| Formula | Space group | System | Theory | Remark | Result |
|---|---|---|---|---|---|
| HfRh5 | Cmmm | (001)-plane biaxial strain: -1% | r²SCAN | - | lattice constant a 3.830 Å; lattice constant b 11.62 Å; lattice constant c 3.908 Å; density 13.23 g/cm³; mean distance to the nearest neighbour 2.695 Å; shortest distance from Hf to its first shell of neighbours 2.733 Å |
| Pt (platinum) | R-3m | - | PBEsol | - | density of states within about 0.2 eV of the Fermi level 1.817 states/eV per atom; mean Fermi velocity 3.548 10⁵ m/s |
| B7N5P2 | R3m | (11-20)-plane biaxial strain: +1.5% | SevenNet-0 (machine-learned potential) | - | volume 8 Å³/atom |
| Zr3Ga4 | Immm | - | optB88-vdW | - | density of states within about 0.2 eV of the Fermi level 0.462 states/eV per atom |
| AuSnBi | Cm | - | PET-OMat-S (machine-learned potential) | doubtful | shear modulus (Hill average) 9.61 GPa; Young's modulus (Hill average) 27.57 GPa; Poisson's ratio (Hill average) 0.435; longitudinal speed of sound in a polycrystal 2.829 km/s; transverse speed of sound in a polycrystal 0.960 km/s; elastic Debye temperature 107.2 K |
| Mg3YTe4 | Cmmm | +3% biaxial strain parallel to (001), zero out-of-plane strain | PBEsol | - | reflectance at 589 nm 27.08 %; refractive index at 589 nm 3.146; extinction coefficient at 589 nm 0.258; refractive index at 193 nm 1.162; extinction coefficient at 193 nm 2.097 |
| Ti2CN | C2/m | uniaxially strained by -3% along [100] | r²SCAN | - | density of states within about 0.2 eV of the Fermi level 0.299 states/eV per atom; energy relative to the unstrained cell 14.12 meV/atom; uniaxial stress, positive in tension -15.24 GPa |
| Ga2Al3AsSb4 | Cm | uniaxially strained by -2% along [010] | r²SCAN | doubtful | mean electron effective mass 0.16 m_e |
| Sc2NiCu2 | I4/mmm | - | HSE06 | - | formation energy -0.4 eV/atom |
| AuCu3-type PuAl3 | - | (001)-plane biaxial strain: +3% | PBEsol | - | volume 19 Å³/atom |
| Y6SiGe5 | C2 | on the lattice of Zr6SiGe5 | r²SCAN | - | density of states within about 0.4 eV of the Fermi level 0.540 states/eV per atom |
| Sc4GeTe3 | Cmmm | ordered, space group Immm, 42% unlike pairs | MACE-MPA-0 (machine-learned potential) | - | transverse speed of sound in a polycrystal 2.691 km/s; elastic Debye temperature 304.9 K |